Simulation summary

At the PBE+D3(BJ) level, MoS8Ti3 in P-6m2 (+0.8% uniaxial strain along [11-20]) shows an E_strain of 0.476 meV/atom and a tension-positive uniaxial stress of 1.179 GPa. According to PET-OMat-S (machine-learned potential), Cr2MoN4W in P3m1 (-3.6% biaxial strain in the (0001) plane) has an E_strain of 51.15 meV/atom and a mean in-plane stress (negative in compression) of -26.35 GPa.